DFT results

SiH<sub>3</sub> on the (211) surface of rhodium precovered with 5.6 chlorine atoms per nm², surface cell area 1.07 nm² / r²SCAN+rVV10//rev-vdW-DF2 (remark: the same calculation in rev-vdW-DF2 missed its lab check on clean surfaces; an adsorbed state may be short-lived; a bond is so stretched that an adsorbate may be little more than its pieces; the slab's lower magnetic state isn't used) / change in adsorption energy relative to the clean surface (positive = weaker binding): 0.27 eV
a-In–Ga–Zn–O with cation ratio In:Ga:Zn = 2:1:3, O atom (bonded to 2 In and 1 Ga at 1.90 to 2.10 Å), pristine, quenched model 6 / HSE06 on r²SCAN geometries (remark: such values missed their lab check; a learned potential made the glass) / ¹⁷O NMR quadrupolar coupling parameter C_Q: 5.40 MHz
an antiparallel bilayer of MgBr2 on ZrSe2 in AbC AcB stacking, sites lettered from the bottom, anions in capitals, strained to a common lattice / HSE06-D3(BJ) on r²SCAN+rVV10 geometries (remark: not checked against measurements) / change in electrostatic potential from the bottom vacuum to the top vacuum: 93.1 mV
monoclinic gallium(III) oxide, rhodium incorporated on the gallium sublattice, Ga sublattice position coordinated by 6 O atoms, mean separation 2.00 Å, total spin magnetization 1 μB (charge state +1), 0 μB (charge state 0) / DFT-HSE06 (remark: such barriers missed their lab check, and real ones can be far lower) / classical electron-capture energy barrier from the crossing of the configuration-coordinate curves, initial charge +1: 1.19 eV / Marcus electron-capture barrier, q = +1: 1.23 eV
Ge(100)-(2×1), with one H on each dimer atom, Ru atom (in HO3Ru; bonded to 3 O, and to 2 Ge of the surface) of reacted RuO4 (split into GeHO3Ru (with GeH from the slab, on Ge) and O (on Ge)), coverage 0.78 per nm² / HSE06 ΔSCF on r²SCAN+rVV10 geometries (remark: its lab check passed, but had no case like this; its calibration, in a metal, may not carry over; other products may be lower; less sure, as electrons probably drifted into a level that the hole pulls down; less sure for a transition metal in a compound) / Ru 3d5/2 BE (vs. E<sub>vac</sub> of the adsorbate-free surface, one-point calibration to experiment): 287.10 eV
aqueous reaction CH3C(O)OOH + H16GeSi9 (SMILES [SiH2]1[SiH]2[SiH2][SiH]3[SiH2][SiH]1[SiH2][SiH]([SiH2]2)[GeH2]3) → CH3COOH + H16GeOSi9 (SMILES [O]1[GeH2][SiH]2[SiH2][SiH]3[SiH2][SiH]1[SiH2][SiH]([SiH2]3)[SiH2]2), undissociated solutes at 1 mol L⁻¹ in pure water, no explicit solvent molecules / ωB97M-V/SMD//B3LYP-D4 (remark: checked against only a few measurements) / Gibbs free energy of reaction at 25 °C: -395.4 kJ/mol / electronic energy difference ΔE<sub>el</sub> (products minus reactants): -399.5 kJ/mol
normal spinel magnesium aluminate, cadmium incorporated on the aluminum sublattice / DFT-HSE06 (remark: a lower state may be missing; a further charge may be stable; not checked against measurements) / max. stable charge state q: 1 e / q<sub>min</sub> (lowest stable charge state): -1 e
zirconium carbide (space group Fm-3m), magnesium incorporated on the zirconium sublattice / DFT-r2SCAN (remark: not checked against measurements) / defect formation energy of dissolved Mg, chemical potentials fixed by bulk Mg and bulk Zr: 4.63 eV